Computed values

- Y4Al5Si2 [P2/m]: r2SCAN Y 4d PDOS at EF (states/eV/Y atom) 0.68, Al 3p PDOS at EF (states/eV/Al atom) 0.30, Si 3p PDOS at EF (states/eV/Si atom) 0.17